amorphous Si$_{0.56}$Al$_{0.22}$Zr$_{0.22}$O$_{1.33}$N$_{0.37}$
functional: r²SCAN+rVV10
remark: a learned potential made the glass; this method failed its lab check; its conductivities tend to be low
κ$_{AF}$ at 600 K: 1.13 W/m-K

amorphous C$_{66}$H$_{34}$ (mass density 1.743 g cm⁻³)
functional: r²SCAN+rVV10
remark: a learned potential made the glass; this method failed its lab check; its conductivities tend to be low
κ$_{AF}$ at 600 K: 1.37 W/m-K

amorphous Al$_{2}$O$_{3}$–HfO$_{2}$ (63.9 mol% Al$_{2}$O$_{3}$, 36.1 mol% HfO$_{2}$)
functional: r²SCAN+rVV10
remark: a learned potential made the glass; this method failed its lab check; its conductivities tend to be low
κ$_{AF}$ at 100 K: 0.414 W/m-K
κ$_{AF}$ at 150 K: 0.655 W/m-K
κ$_{AF}$ at 200 K: 0.846 W/m-K
κ$_{AF}$ at 250 K: 0.991 W/m-K
κ$_{AF}$ at 400 K: 1.24 W/m-K
κ$_{AF}$ at 500 K: 1.32 W/m-K

amorphous In73Si27 oxide
functional: r²SCAN+rVV10
remark: a learned potential made the glass; this method failed its lab check; its conductivities tend to be low
κ$_{AF}$ at 600 K: 0.757 W/m-K

amorphous Si$_{39}$C$_{41}$N$_{13}$O$_{7}$ (at.%, mass density 2.547 g cm⁻³)
functional: r²SCAN+rVV10
remark: a learned potential made the glass; this method failed its lab check; its conductivities tend to be low
κ$_{AF}$ at 100 K: 0.448 W/m-K
κ$_{AF}$ at 150 K: 0.702 W/m-K
κ$_{AF}$ at 200 K: 0.882 W/m-K
κ$_{AF}$ at 250 K: 1.01 W/m-K
κ$_{AF}$ at 400 K: 1.20 W/m-K
κ$_{AF}$ at 500 K: 1.25 W/m-K

amorphous HfO$_{2}$–SiO$_{2}$–MgO (57 mol% HfO$_{2}$, 24 mol% SiO$_{2}$, 19 mol% MgO)
functional: r²SCAN+rVV10
remark: a learned potential made the glass; this method failed its lab check; its conductivities tend to be low
κ$_{AF}$ at 600 K: 0.897 W/m-K

amorphous C$_{43}$H$_{26}$Si$_{31}$ (mass density 2.373 g cm⁻³)
functional: r²SCAN+rVV10
remark: a learned potential made the glass; this method failed its lab check; its conductivities tend to be low
κ$_{AF}$ at 100 K: 0.411 W/m-K
κ$_{AF}$ at 150 K: 0.647 W/m-K
κ$_{AF}$ at 200 K: 0.819 W/m-K
κ$_{AF}$ at 250 K: 0.942 W/m-K
κ$_{AF}$ at 400 K: 1.15 W/m-K
κ$_{AF}$ at 500 K: 1.21 W/m-K

amorphous Ge$_{44}$Si$_{21}$Te$_{23}$Se$_{12}$ (at.%)
functional: r²SCAN+rVV10
remark: a learned potential made the glass; this method failed its lab check; its conductivities tend to be low
κ$_{AF}$ at 100 K: 0.172 W/m-K
κ$_{AF}$ at 150 K: 0.186 W/m-K
κ$_{AF}$ at 200 K: 0.192 W/m-K
κ$_{AF}$ at 250 K: 0.195 W/m-K
κ$_{AF}$ at 400 K: 0.198 W/m-K
κ$_{AF}$ at 500 K: 0.199 W/m-K

amorphous Hf$_{0.74}$La$_{0.26}$O$_{1.2}$N$_{0.44}$
functional: r²SCAN+rVV10
remark: a learned potential made the glass; this method failed its lab check; its conductivities tend to be low
κ$_{AF}$ at 600 K: 0.888 W/m-K

amorphous As$_{13}$Se$_{58}$S$_{29}$ (at.%)
functional: r²SCAN+rVV10
remark: a learned potential made the glass; this method failed its lab check; its conductivities tend to be low
κ$_{AF}$ at 600 K: 0.132 W/m-K

amorphous Hf$_{0.48}$Zr$_{0.31}$Al$_{0.21}$O$_{1.7}$N$_{0.13}$
functional: r²SCAN+rVV10
remark: a learned potential made the glass; this method failed its lab check; its conductivities tend to be low
κ$_{AF}$ at 600 K: 1.06 W/m-K

amorphous Ge35Se65
functional: r²SCAN+rVV10
remark: a learned potential made the glass; this method failed its lab check; its conductivities tend to be low
κ$_{AF}$ at 600 K: 0.160 W/m-K